{"compound": "ordered Zr0.75Ti0.25Te2", "space_group": "R-3m, rhombohedral", "system": "2D sheet, 3 layers", "method": "TM", "WF [eV]": 4.9}
{"compound": "hexagonal ScRuSi(10-10) surface", "system": "17.8 Å film", "method": "HSE06", "remark": "doubtful", "WF [eV]": 4.1}
{"compound": "La3V2N6(101) surface", "space_group": "I4/mmm, tetragonal", "system": "7.6 Å film", "method": "r²SCAN", "WF [eV]": 3.0}
{"compound": "Co(10-11) surface", "space_group": "P6/mmm, hexagonal", "system": "9.8 Å film", "method": "PBEsol+SOC", "WF [eV]": 5.0, "experiment": "Co (phase not stated): work function = 5 eV (typical literature value)"}